Compound, Space group, Functional, Energy of formation [eV/atom]
Mg₂Sb₄SiI₈, P3m1, r2SCAN+rVV10, -0.6
ZnSrNaSiC₆, R3m, DFT-r2SCAN, -0.2
Zn₂Ni, P3̄, DFT-r2SCAN, -0.2
SnCa₃₆N₁₂Te₁₇, C2, DFT-r2SCAN, -1.5